DFT results

Task: estimate the r²SCAN+rVV10//rev-vdW-DF2 result for the reaction Ru(EtCp)(dmpd)* + O* → Ru(cyclo[C(CH2CH3)CCHCHCH])(dmpd)* + OH* on Ru(10-15) (dmpd: 2,4-dimethylpentadienyl) (remark: the same calculation in rev-vdW-DF2 missed its lab check; the barrier may be far too high, as the path may not begin at the reactant's lowest pose).
Answer: activation barrier from the separately adsorbed reactants 1.58 eV